Crystal	Symmetry	System	Method	Result
tetragonal ordered Hf0.75Zr0.25O2	P-42m, No. 111	-	HSE06	theoretical band gap 6.1 eV
cubic UCo4Sn intermetallic	F-43m, No. 216	+1% axial strain in the [111] direction	r2SCAN	lattice constant a 6.896 Å; density 12.00 g/cm³; mean distance to the nearest neighbour 2.546 Å; shortest distance from Co to its first shell of neighbours 2.390 Å; longest distance from Co to its first shell of neighbours 2.488 Å; mean transverse strain -0.330 %